Computed values

## cubic RhYTe [#216]
r2SCAN+rVV10 results
modulus of rigidity: 50 GPa
Young's modulus E: 131 GPa

## rhombohedral Cu4KAs2 [#166]
PBE results
volumetric mass density: 5.69 g/cm3
energy relative to competing phases: -17 meV/atom
cohesive energy of the solid: 3.16 eV atom⁻¹
electronic density of states at the Fermi level N(EF): 0.30 per eV per atom

## GdRh5H3 [P-6m2]
r²SCAN results
volumetric mass density: 10.44 g/cm3
cohesive energy of the solid: 4.46 eV atom⁻¹
electronic density of states at the Fermi level N(EF): 0.73 per eV per atom

## CsAuGa [I-42m]
r²SCAN results
magnetic moment per atom: 0.00 Bohr magnetons per atom